Within PBEsol, diffusion of the Al vacancy along the Σ5 (310)[001] symmetric tilt grain boundary in θ-CuAl2 (remark: not checked against measurements) is found to have a segregation energy referenced to the identical defect in bulk CuAl2 (negative values favor segregation) of -0.87 eV.